First-principles data

[DFT (PBE)] Cu2SiP2Cl2 in Fmm2: calculated density = 2.878 g cm⁻³, mean nearest-neighbour distance = 2.158 angstrom, unit-cell edge length a = 5.644 angstrom, b lattice parameter = 8.672 angstrom, c = 13.58 angstrom, mean bond length between the Si site and its 4 nearest neighbours = 2.182 angstrom
[DFT (PBE)] CdZnTe2 in P3m1: elastic modulus C33 = 76.12 GPa, elastic modulus C44 = 13.84 GPa, Hill-averaged Poisson ratio = 0.313, longitudinal sound speed in the polycrystalline material = 3.302 km s⁻¹, aggregate shear-wave velocity VS = 1.721 km s⁻¹, Debye temperature (elastic) = 179.1 K
[DFT (PBEsol)] Co3PdSi4 in R3: formation enthalpy = -0.6 eV atom⁻¹
[PBE0@PBE] Ga2AlP3 in P3m1, uniaxial strain ε = +1% along [0001]: calculated Eg (direct) = 3.474 eV